According to PBE, Ca4PBiO (I4mm) ((100)-plane biaxial strain: +1%) has a min. optical phonon freq. at Γ (imag. as negative) of 75.21 cm⁻¹.
According to SevenNet-l3i5 (machine-learned potential), NbHfO4 (Pc) has a min. optical phonon freq. at Γ (imag. as negative) of 70.79 cm⁻¹.
According to LDA, antifluorite SnMg2 (under 0.5 GPa) has a min. optical phonon freq. at Γ (imag. as negative) of 199.8 cm⁻¹.
At the PBE level, GaAs (P63mc) (lattice fixed to that of GaP) shows a min. optical phonon freq. at Γ (imag. as negative) of 36.63 cm⁻¹.
At the SevenNet-l3i5 (machine-learned potential) level, NaLiSe2 (P3m1) shows a min. optical phonon freq. at Γ (imag. as negative) of -30.59 cm⁻¹.
At the r2SCAN level, Al2GaYN4 (Pm) shows a min. optical phonon freq. at Γ (imag. as negative) of 125.0 cm⁻¹, an average high-frequency dielectric constant of 5.300 and a directionally averaged long-wavelength refractive index of 2.302.
According to PBEsol, TiO2 (P42/mnm) (lattice fixed to that of GeO2) has a min. optical phonon freq. at Γ (imag. as negative) of -72.50 cm⁻¹, an average high-frequency dielectric constant of 7.860 and a directionally averaged long-wavelength refractive index of 2.804. In experiments on unstrained TiO2 (rutile, P42/mnm), the electronic permittivity is 7 (single crystal, direction not clearly stated) and the refractive index is 2.71 (average).
According to PBE, ZrHfN (Cmmm) has a min. optical phonon freq. at Γ (imag. as negative) of 27.30 cm⁻¹.
At the PET-OMat-S (machine-learned potential) level, Heusler Pd2MnGe shows a min. optical phonon freq. at Γ (imag. as negative) of 96.92 cm⁻¹.
At the non-SCC DFTB (tight binding) level, α-quartz SiO2 (P3121) (at 20 GPa) shows a min. optical phonon freq. at Γ (imag. as negative) of 144.9 cm⁻¹.
According to PBE, Li6ZnO4 (P42/nmc) (+1.5% biaxial strain in the (001) plane) has a min. optical phonon freq. at Γ (imag. as negative) of 131.4 cm⁻¹.
According to PBEsol, GaBP2 (P3m1) ((0001)-plane biaxial strain: +0.8%) has a min. optical phonon freq. at Γ (imag. as negative) of 115.7 cm⁻¹.
At the PET-MAD-S 1.6 (machine-learned potential) level, TaAs (P-6m2) ((0001)-plane biaxial strain: +3%) shows a min. optical phonon freq. at Γ (imag. as negative) of 230.6 cm⁻¹.
According to PET-OMAD-S (machine-learned potential), SnSi2C3 (P3m1) ((0001)-plane biaxial strain: -2%) has a min. optical phonon freq. at Γ (imag. as negative) of 131.1 cm⁻¹.
According to PBEsol, wurtzite SiC (uniaxially strained by -1% along [0001]) has a min. optical phonon freq. at Γ (imag. as negative) of 252.8 cm⁻¹.
At the LDA level, an atomically thin sheet of NiPS3 (+3% in-plane biaxial strain) (remark: doubtful) shows a min. optical phonon freq. at Γ (imag. as negative) of 115.6 cm⁻¹.